{"formula": "Al2As3Ga", "sg": "Imm2, #44", "case": "under 3 GPa pressure", "xc": "GFN1-xTB (tight binding)", "cell volume per atom [Å³ per atom]": 21.5}
{"formula": "CsMgP", "sg": "P4/nmm", "xc": "SCAN+rVV10", "cell volume per atom [Å³ per atom]": 28.4}